Computed values

Task: estimate the DFT (r2SCAN) result for Ca2InO3F (P4/nmm).
Answer: directional harmonic mean hole mass ⟨1/m_h*⟩⁻¹ 0.831 m_e

Q: What does BEEF-vdW give for Zr2Hf2CoIrSi4 (C222)?
A: The E_f is -0.55 eV per atom.